Simulation summary

Formula; Symmetry; Case; Theory; Cell parameter a [Å]; c [Å]
Na₂Li₄InSb; R3̄m; -; PBEsol; 4.808; 24.21
Pb₂MgS₂Se; P3̄m1; under +3% of biaxial strain in the (0001) plane (on the ordered crystal's own axes); PBEsol; 4.154; 9.820